| Formula | Symmetry | Case | Theory | Result |
|---|---|---|---|---|
| intermetallic PtFe2 | P-3m1 | - | DFT (PBE) | density of electronic states g(E) within roughly 0.2 eV on either side of the Fermi level 1.067 states/eV per atom; average electron speed at the Fermi level 2.895 10⁵ m/s; spin polarisation near the Fermi level -67.73 %; largest single-site spin moment (m_max) 2.797 Bohr magnetons |
| TaW7 | P2/m | -1.5% uniaxial strain along [001] | DFT-LDA | density of electronic states g(E) within roughly 0.2 eV on either side of the Fermi level 0.409 states/eV per atom |
| intermetallic LuTi5 | P6/mmm | - | DFT (PBEsol) | density of electronic states g(E) within roughly 0.2 eV on either side of the Fermi level 1.753 states/eV per atom |
| iridium cobalt silicide IrCoSi2 | P4/mmm | - | DFT (PBEsol) | density of electronic states g(E) within roughly 0.2 eV on either side of the Fermi level 0.709 states/eV per atom; average electron speed at the Fermi level 3.279 10⁵ m/s |
| ruthenium cobalt nickel silicide RuCoNiSi6 | P3m1 | under biaxial strain of +1.5% in the (0001) plane, other dimensions fixed | DFT (PBE) | density of electronic states g(E) within roughly 0.2 eV on either side of the Fermi level 0.391 states/eV per atom; total energy per atom referenced to zero strain 6.338 meV atom⁻¹; average in-plane stress (σ_xx + σ_yy)/2 (tensile > 0) 4.731 GPa |
| platinum palladium silicide PtPdSi2 | P2_1/m | - | WC | density of electronic states g(E) within roughly 0.2 eV on either side of the Fermi level 0.237 states/eV per atom |
| intermetallic Fe3CoPtNi | P4mm | under biaxial strain of +1% in the (001) plane, other dimensions fixed | DFT (PBEsol) | density of electronic states g(E) within roughly 0.2 eV on either side of the Fermi level 0.967 states/eV per atom; spin polarisation near the Fermi level -64.74 %; largest single-site spin moment (m_max) 2.800 Bohr magnetons; total energy per atom referenced to zero strain 2.838 meV atom⁻¹; average in-plane stress (σ_xx + σ_yy)/2 (tensile > 0) 4.178 GPa |
| TiGeSi | Fdd2 | +1.6% (001) biaxial strain | PW91 | density of electronic states g(E) within roughly 0.2 eV on either side of the Fermi level 0.377 states/eV per atom |